Mg₂In₇ [P3̄1m, no. 162], (0001) surface, 14.6 Å slab / r2SCAN+SOC (remark: doubtful: the k-mesh, or the interpolation on it, may be too coarse) / E_vac − E_F 4.2 eV
CaZn3Ge2 [C2/m], (100) surface, 7.2 Å film / LDA / E_vac − E_F 4.0 eV
TiW [Cmme, no. 67], (110) surface, 5.1 Å slab / r2SCAN / E_vac − E_F 3.8 eV
Rh₃Co₄ [R3m, no. 160], (112̄0) surface, 5.2 Å slab / r2SCAN / E_vac − E_F 4.4 eV
Ti₂TaBi, (110)-oriented slab, thickness ≈ 12 Å, As substituted for the outermost Bi / r2SCAN / E_vac − E_F 4.1 eV
TaAu5 [P-62m], (10-10) surface, 17.1 Å film / r2SCAN+SOC / E_vac − E_F 5.2 eV
MgTi2Ga2 [P4/mbm], (101) surface, 9.2 Å film / r2SCAN / E_vac − E_F 3.7 eV
NiAs-type cobalt(II) sulfide [P6₃/mmc, no. 194], (101̄0) surface, 8.6 Å slab / r2SCAN / E_vac − E_F 5.3 eV; vs measured: CoS (P63/mmc): work function 4.21 eV (powder, UPS)